DFT results

| Compound | Symmetry | Theory | Result |
|---|---|---|---|
| KCu6As3 | Cm | DFT-r2SCAN | formation energy -0.15 eV per atom |
| Cu₂ZrF₆ | P3̄1m | HSE06+D3 | formation energy -2.57 eV per atom |
| La₃Zr₂N₅I₂ | I4/mmm | DFT-r2SCAN | formation energy -1.82 eV per atom |
| AcBi₂NiReO₉ | P2₁ | r2SCAN+U | Debye mean of the sound speeds 2.55 km/s; highest sound speed in any direction 4.33 km/s; lowest sound speed in any direction 2.02 km/s; acoustic impedance of a polycrystal 34.5 MRayl; least lattice thermal conductivity at 300 K by Cahill's model 0.77 W/(m K) |